Simulation summary

Co (Fm-3m), tensile axis ∥ [110], all other σij = 0 / DFT (r2SCAN) (remark: not checked against measurements; in PBEsol an instability sets in before the peak) / engineering tensile strain at the peak stress: 6.9 %
TiB2 (P6/mmm), AlB2-type, uniaxial tension along [10-10], other stress components relaxed / DFT-PBEsol (remark: not checked against measurements) / engineering tensile strain at the peak stress: 16 %
RhSi (P213), B20 structure, tensile strain along [111] with all other stress components zero / DFT-PBEsol (remark: not checked against measurements) / engineering tensile strain at the peak stress: 25 %
InN (P63mc), WZ, [10-10] tension, other σij = 0 / DFT-PBEsol (remark: not checked against measurements) / engineering tensile strain at the peak stress: 17.5 %